Calculations on W3MoSe8 in P-6m2 with HSE06 yield a calculated minimum vertical band gap of 1.646 eV.
With PET-MAD-S 1.6 (machine-learned potential), we obtain for LuTiN₂ in #166 a mean atomic volume of 11.2 Å^3/atom.
Calculations on 1T-MnSe₂ with HSE06 yield a near-Fermi-level density of states (DOS, window half-width ≈ 0.4 eV) of 0.239 states/eV per atom, a spin polarization near E_F of 89.24 % and a largest local magnetic moment (spin contribution) of 3.773 μB. In the lab, MnSe2 (cubic, Pa-3) shows an ordered moment of 5 μB (for Mn, 4.2 K).
With RPA@r2SCAN, we obtain for Hf₄N in #65 a formation enthalpy of -0.73 eV atom⁻¹.